TiCu2Al (Fm-3m), Ga substituting for Ti, 1 in 8; OFR2; electronic DOS in a window of about ±0.4 eV centered on the Fermi energy: 0.408 states/eV per atom
Pd8SbP2 (C2/m); HSEsol; computed VBM–CBM gap: 0.0 eV
C3NH5Br (P-1), freestanding sheet, 1L; HISS; conduction band minimum below the vacuum level: 2.6 eV
Cu2ZnSnSe2Te2 (Fmm2); r2SCAN; cell parameter a: 8.320 Å; unit-cell parameter b: 8.417 Å; lattice parameter c: 11.80 Å
LaAu5 intermetallic (P6/mmm), Ba on the La site, substituted fraction x = 1/6; r2SCAN; electronic DOS in a window of about ±0.4 eV centered on the Fermi energy: 0.489 states/eV per atom
Ga5AlP2As4 (Pmm2), Ge on the Ga site (site 4 of 5), substituted fraction x = 1/10; r2SCAN; energy of substitution: 1.8 eV
YRuZn2 intermetallic (I4/mmm), neutral Zn vacancy defect, supercell size: 32 atoms; optPBE-vdW; electronic DOS in a window of about ±0.4 eV centered on the Fermi energy: 0.401 states/eV per atom
Mg4Ir2GeSi (P-6m2), Bi substituting for Ge, 1 in 4; MS-B86bl; electronic DOS in a window of about ±0.4 eV centered on the Fermi energy: 0.247 states/eV per atom
Ag2InSnTe4 (silver indium tin telluride) (I-42m), Na on the Ag site, substituted fraction x = 1/8; HSE06; electronic DOS in a window of about ±0.4 eV centered on the Fermi energy: 0.247 states/eV per atom
Ba2CaGeTe4 (P2/m); PBE0-1/3; computed VBM–CBM gap: 3.4 eV
Sc4Ru3Ga intermetallic (R-3m), (10-10) face, 3.9-Å-thick slab; HSEsol (remark: doubtful: it includes the strain energy of another functional's geometry); surface energy σ: 2.0 J m-2
Fe2Pt2Cu3Ni3 (Pm); PBEsol; magnetic moment: 0.7 μ_B/atom
ordered In0.25Al0.75P0.5As0.5 (R3m), (11-20) face, 4.0-Å-thick slab; HSE12+SOC; conduction band minimum below the vacuum level: 3.4 eV
Sc6ZnTe2 (P-62m), Y substituting for Sc (12-fold site), 1 in 18; r²SCAN+SOC (remark: doubtful: it includes the strain energy of another functional's geometry); energy of substitution: 0.3 eV
ordered ScTe0.25Se0.75 (Pmmm), neutral Se on the Te site, supercell size: 32 atoms; OFR2; electronic DOS in a window of about ±0.4 eV centered on the Fermi energy: 0.669 states/eV per atom
Cs2KMoBr4Cl2 (I4/mmm); PBEsol (remark: doubtful); reciprocal of the direction-averaged inverse hole effective mass: 2.496 m₀